Within PBEsol, monoclinic Sc2CrC2(001) surface (#12) (film thickness 22.0 Å) is found to have a surface energy of 2.23 J/m2. Within r2SCAN, orthorhombic Pd12TeSeS2 (#44) (remark: doubtful: it relaxed to a cell whose proportions differ from the given one's by over 8%) is found to have an energy of formation of -0.22 eV/atom.